First-principles data

a monoclinic ordered Cs2Te1.5S1.5(100) slab in No. 4 was studied in r2SCAN+rVV10, where its surface energy equals 0.31 J/m².

A (01-14)-oriented surface of trigonal Li5Au5Sb (lithium gold antimonide) in No. 156 was studied in r2SCAN+rVV10, where its surface energy equals 0.84 J/m².

A (110)-oriented surface of tetragonal AuGaTe2 (gold gallium telluride) in No. 135 was studied in r2SCAN+rVV10, where its surface energy equals 0.40 J/m².

a B2 NiMn(110) slab was studied in r²SCAN, where its surface energy equals 2.03 J/m².